Computed values

Ti₂VFe₃Ge₃ [Pnma], double counting: fixed, bands: pbesol, kelvin: 600 / PBEsol+DMFT at 600 K with a fixed double counting / magnetic-ion character at the poorer band edge in DMFT, set to 0 if gapless or if a wide band determines the gap 0.00 %